Computed values

half-Heusler LiCdSb was studied in HSE06, where its computed smallest direct gap equals 1.029 eV.
Within SevenNet-0 (machine-learned potential), Cd3Ga3Bi3SeS2 (space group Cm) is found to have a volume of 30.7 Å³ per atom.
Within LDA, pyrite-type SiN2 is found to have a volume of 7.2 Å³ per atom.
Within r²SCAN, Pb2NiN2 (space group Fmmm) is found to have a density of states within about 0.4 eV of the Fermi level of 0.298 states/eV per atom, a highest zone-centre vibration of the computed cell of 702.9 cm⁻¹ and a largest spin moment on one atom of 1.093 μB.
Pt3SSe3Te2 (space group P3m1) was studied in HSE12s+SOC, where its density of states within about 0.2 eV of the Fermi level equals 0.160 states/eV per atom.
Within PET-OMAD-S (machine-learned potential), SrSn2 (space group Pnma) is found to have an elastic Debye temperature of 155.3 K.
Within MS0, Ta2Ru (space group P4/mmm) is found to have a density of states within about 0.2 eV of the Fermi level of 0.675 states/eV per atom and an energy relative to the I4/mmm structure of 11.77 meV/atom.
Within HISS, Ti2AuC MAX phase is found to have a density of states within about 0.2 eV of the Fermi level of 0.476 states/eV per atom.
Within SevenNet-l3i5 (machine-learned potential), Cd2PbS2Te (space group I-4m2) is found to have a formation energy of -0.47 eV per atom.
TiRuAl2 (space group Fm-3m) (lattice fixed to that of TiAgAl2) was studied in WC, where its magnetic moment equals 0.12 μB per atom.
PtAl7 (space group C2/m) was studied in HSE06, where its density of states within about 0.2 eV of the Fermi level equals 0.279 states/eV per atom.
Within HSE06, ScNbO4 (space group F-43m) is found to have a bulk modulus of 80 GPa.